Computed values

ωB97X-D3(BJ) gives gaseous YH3⁻ (doublet, anion of: yttrium trihydride) an Y partial atomic charge (Hirshfeld) of -0.07 e, a Hirshfeld charge q(H) per atom of -0.31 e, a net Hirshfeld spin population at the Y site of 0.96 and a Hirshfeld spin density on each hydrogen atom of 0.01.
ωB97X-D3(BJ) gives gaseous YMe (name: methylyttrium) an Y partial atomic charge (Hirshfeld) of 0.30 e and a total Hirshfeld charge of the methyl group of -0.30 e.
ωB97X-D3(BJ) gives gaseous Y(NH2)2⁺ (singlet, cation of: diamidoyttrium) an Y partial atomic charge (Hirshfeld) of 1.31 e and a Hirshfeld charge on each NH2 ligand of -0.16 e.
ωB97X-D3(BJ) gives gaseous YH2⁺ (singlet, cation of: yttrium dihydride) an Y partial atomic charge (Hirshfeld) of 1.38 e and a Hirshfeld charge q(H) per atom of -0.19 e.
ωB97X-D3(BJ) predicts that gaseous YO(OH)⁻ (doublet, anion of: hydroxooxoyttrium) has an Y partial atomic charge (Hirshfeld) of 0.13 e, a Hirshfeld partial charge on the terminal oxygen bound to the central yttrium of -0.72 e, a Hirshfeld charge on the OH ligand of -0.41 e, a net Hirshfeld spin population at the Y site of 0.99, a Hirshfeld spin population of the monatomic O ligand on the central Y of 0.00 and an OH ligand Hirshfeld spin population of 0.01.
ωB97X-D3(BJ) gives gaseous Y(MeCp)⁺ (doublet, cation of: (methylcyclopentadienyl)yttrium) an Y partial atomic charge (Hirshfeld) of 0.87 e, a net charge on the methylcyclopentadienyl ligand from Hirshfeld population analysis of 0.13 e, a net Hirshfeld spin population at the Y site of 0.90 and a Hirshfeld spin on the C₅H₄Me ligand of 0.10.
ωB97X-D3(BJ) predicts that gaseous YMe2(OH) (name: hydroxodimethylyttrium) has an Y partial atomic charge (Hirshfeld) of 0.98 e, a stockholder (Hirshfeld) charge on each methyl ligand of -0.33 e and a Hirshfeld charge on the OH ligand of -0.31 e.
ωB97X-D3(BJ) predicts that gaseous Y(NH2)2⁻ (singlet, anion of: diamidoyttrium) has an Y partial atomic charge (Hirshfeld) of -0.24 e and a Hirshfeld charge on each NH2 ligand of -0.38 e.